DFT results

Pt4Nd3 (R-3)
functional: r2SCAN meta-GGA
CIELAB lightness L*: 77
CIE 1976 a* coordinate: 2
CIELAB b* (+ yellow, − blue): 3
chroma C*: 4

C10H8FeN4O2 (P-1)
functional: r2SCAN+rVV10
V/N: 10.2 A^3/atom

AgLi2NaS2 (Ibam)
functional: r2SCAN meta-GGA
DOS effective mass m_d* of the conduction band: 0.78 m₀
effective density of states in the conduction band at 300 K: 1.7e+19 cm^-3
energy distance from the lowest conduction band to the next: 0.11 eV
effective mass of a hole (m*_h): 0.75 m₀
density of states effective mass of holes: 0.79 m₀
valence band effective density of states N_v at 300 K: 1.7e+19 cm^-3

BiGaMg (F-43m)
functional: r2SCAN+rVV10
splitting of the top two valence bands: 0.57 eV

Ta2CoP (P21/m)
functional: r2SCAN meta-GGA
enthalpy of formation: -0.67 eV atom⁻¹

Ni8P (I4/mmm)
functional: r2SCAN meta-GGA
d ln M/d ln V: 1.58
hydrostatic bulk modulus: 219 GPa

Ca3Pd2Au (P4/mmm)
functional: r2SCAN meta-GGA
Ca–Pd nearest-neighbor distance: 3.04 Å
Ca–Au nearest-neighbor distance: 3.11 Å

YPtAs (P63/mmc)
functional: r2SCAN meta-GGA
Y-4d N(E_F) per eV per Y atom: 0.37
Pt-5d N(E_F) per eV per Pt atom: 0.085
As-4s N(E_F) per eV per As atom: 0.010
As-4p N(E_F) per eV per As atom: 0.096

NbCdO3F (P2_1/m)
functional: r2SCAN meta-GGA
electric field gradient V_zz at Cd: -11.5 ×10²¹ V/m²
Cd-site field-gradient asymmetry parameter: 0.84
electric field gradient V_zz at Nb: 4.64 ×10²¹ V/m²
Nb-site field-gradient asymmetry parameter: 0.58
size of the Nb NMR quadrupolar coupling C_Q: 35.9 MHz
maximum niobium nuclear quadrupole resonance (NQR) frequency: 5.82 MHz

IrNaFr2F6 (Fm-3m)
functional: r2SCAN shifted to the HSE06 gap
long-wavelength index of refraction: 1.62
electronic contribution to the dielectric constant: 2.63
index of refraction at 589 nm: 1.63
Abbe number (ν_d): 75
absorption threshold for vertical transitions at α = 1 μm⁻¹: 4.85 eV
calculated excess of the optical onset over the energy gap: 0.43 eV

InLa (Cmcm)
functional: r2SCAN meta-GGA
DOS(E_F): 0.42 per eV per atom

AgAu2F8 (P21/c)
functional: r2SCAN meta-GGA
spontaneous magnetization: 0.073 T

PtIr6Co (C2/m)
functional: r2SCAN meta-GGA
magnitude of m_s(Co) with SOC: 1.99 μ_B
total spin magnetization with SOC: 2.34 μB per formula unit

Th2ZrB6C3 (P6/mmm)
functional: r2SCAN meta-GGA
imaginary part of the dielectric constant due to interband transitions at 0.5 eV: 49
imaginary part of the dielectric constant due to interband transitions at 0.75 eV: 42
imaginary part of the dielectric constant due to interband transitions at 1 eV: 42
imaginary part of the dielectric constant due to interband transitions at 1.25 eV: 30
imaginary part of the dielectric constant due to interband transitions at 1.5 eV: 17
imaginary part of the dielectric constant due to interband transitions at 2 eV: 13

SrIrGa4 (Cmcm)
functional: r2SCAN meta-GGA
worst-axis ρ_0λ: 25.2 ×10⁻¹⁶ Ω m²

YAu7Al5 (Imm2)
functional: r2SCAN meta-GGA
second-order elastic constant C11: 155 GPa
second-order elastic constant C12: 77.5 GPa
second-order elastic constant C13: 76.9 GPa
second-order elastic constant C22: 189 GPa
second-order elastic constant C23: 72.5 GPa
second-order elastic constant C33: 212 GPa

RhAc2K2O7 (R-3c)
functional: r2SCAN meta-GGA
effective mass of electrons in the (001) plane: 3.5 m₀
m_e*[001]: 20 m₀

Ir6CrMo (P4/mmm)
functional: r2SCAN meta-GGA
Mo 4d orbital occupancy per atom: 5.1
Mo 4d-band center vs. E_F (occupied states): -3.69 eV
Cr 3d orbital occupancy per atom: 4.9
Cr 3d-band center vs. E_F (occupied states): -2.41 eV
Ir 5d orbital occupancy per atom: 7.8
Ir 5d-band center vs. E_F (occupied states): -3.74 eV

Pd2MgSc2 (Immm)
functional: r2SCAN meta-GGA
V/N: 19.0 A^3/atom

Zn2Ag9Ba3 (Immm)
functional: r2SCAN meta-GGA
bandwidth of hyperbolic dispersion: 0.00 eV
mean imaginary dielectric constant ε₂ due to interband transitions at wavelengths of 800 to 2500 nm: 36

Ga4SrS7 (Pmn2_1)
functional: r2SCAN meta-GGA
DOS effective mass m_d* of the conduction band: 0.89 m₀
effective density of states in the conduction band at 300 K: 2.1e+19 cm^-3
energy distance from the lowest conduction band to the next: 0.12 eV
effective mass of a hole (m*_h): 2.3 m₀
density of states effective mass of holes: 3.8 m₀
valence band effective density of states N_v at 300 K: 1.8e+20 cm^-3

Ga2Au8Si (C2/m)
functional: r2SCAN meta-GGA
imaginary part of the dielectric constant due to interband transitions at 0.5 eV: 110
imaginary part of the dielectric constant due to interband transitions at 0.75 eV: 71
imaginary part of the dielectric constant due to interband transitions at 1 eV: 58
imaginary part of the dielectric constant due to interband transitions at 1.25 eV: 42
imaginary part of the dielectric constant due to interband transitions at 1.5 eV: 38
imaginary part of the dielectric constant due to interband transitions at 2 eV: 22

Sn3ZnLa3 (C2/m)
functional: r2SCAN meta-GGA
d ln M/d ln V: 0.12
hydrostatic bulk modulus: 58.4 GPa

Cs2YInI6 (Fm-3m)
functional: r2SCAN + SOC
valence-band spin-splitting energy: 0.00 meV
spin-splitting coefficient α_VB: 0.00 eV Å
SOC-induced conduction-band spin splitting: 0.00 meV
linear spin-splitting coefficient of the conduction band: 0.00 eV Å